We ran DFT-PBEsol on a (110)-oriented film of intermetallic HfRu (~11 Å thick) and found that its electron work function is 4.44 eV. When the (11-20) facet of rhombohedral intermetallic PtHg2GaPb2 (space group R-3m, No. 166) (9.5 Å thick) is calculated with DFT-PBEsol, the electron work function is 4.19 eV.